First-principles data

With r²SCAN on r²SCAN+rVV10 geometries, we obtain for the reaction Ge-O + CH3OH → Ge-OCH3 + H-O of one molecule with one Ge-O bond in amorphous GeO2 (at one 1.77 Å bond picked for a low transition state, with the attacked Ge bonded to 4 O, and the leaving O to 2 Ge at an angle of 124° to the bond) (remark: the same calculation in r2SCAN+rVV10 missed its lab check on reaction energies; a learned potential made the glass) a Δ$_{r}$E relative to the infinitely separated molecule and glass, negative if exoergic of -0.33 eV.